First-principles data

the tetragonal polymorph of HfO$_2$ (P42/nmc) with 12.5% of its cations replaced by Al, one cation plane normal to the polar phase's b axis being filled before the adjacent one is started, and 3.12% of its O sites left vacant to balance the charge (stress-free, Hf28Al4O62 cell) was studied in HSE06 on r2SCAN+rVV10 geometries (remark: not checked against measurements), where its energy of the highest filled state with respect to the polar Pca2_1 phase's, with the anions as the alignment reference equals 0.11 eV and its ΔE$_C$ relative to the polar Pca21 phase (aligned at the anions) equals 0.36 eV.